First-principles data

hexagonal Zn5Sr (space group P6/mmm) | r2SCAN meta-GGA | density 6.308 g/cm³ | mean distance to the nearest neighbour 2.717 Å | lattice constant a 5.480 Å | lattice constant c 4.196 Å | mean distance from the Zn site to its first shell of neighbours 2.665 Å [lab value: a = 5.549, c = 4.283 Å (D2d)]
MgAs2 (space group Pna21) | r2SCAN meta-GGA | density 3.583 g/cm³ | mean distance to the nearest neighbour 2.472 Å | lattice constant a 10.25 Å | lattice constant b 5.617 Å | lattice constant c 5.605 Å | mean distance from the As site to its 2 nearest neighbours 2.425 Å
orthorhombic FeLiCl4 (space group Cmmm) | HSE06 hybrid DFT | density 2.497 g/cm³ | mean distance to the nearest neighbour 2.385 Å | lattice constant a 7.978 Å | lattice constant b 9.531 Å | lattice constant c 3.579 Å | mean distance from the Cl site to its 3 nearest neighbours 2.530 Å
cubic IrMoVTi (space group F-43m) | r2SCAN meta-GGA | density 11.14 g/cm³ | mean distance to the nearest neighbour 2.656 Å | lattice constant a 6.134 Å | mean distance from the V site to its 8 nearest neighbours 2.656 Å
ZnNiH3 (space group Pm-3m) | r2SCAN meta-GGA | density 5.978 g/cm³ | mean distance to the nearest neighbour 1.776 Å | lattice constant a 3.281 Å | mean distance from the Zn site to its 12 nearest neighbours 2.320 Å
orthorhombic PdNb (space group Pmma) | r2SCAN meta-GGA | density 10.25 g/cm³ | mean distance to the nearest neighbour 2.792 Å | lattice constant a 4.581 Å | lattice constant b 2.795 Å | lattice constant c 5.046 Å | mean distance from the Pd site to its 12 nearest neighbours 2.833 Å
triclinic Ag4KCs3O4 (space group P1) | r2SCAN meta-GGA | density 4.468 g/cm³ | mean distance to the nearest neighbour 2.321 Å | lattice constant a 6.296 Å | lattice constant b 7.838 Å | lattice constant c 7.845 Å | mean distance from the Ag site to its first shell of neighbours 2.048 Å
monoclinic Te3SeO12 (space group P2) | r2SCAN meta-GGA | density 5.527 g/cm³ | mean distance to the nearest neighbour 1.869 Å | lattice constant a 4.747 Å | lattice constant b 8.234 Å | lattice constant c 5.027 Å | β of the conventional cell 91.45 °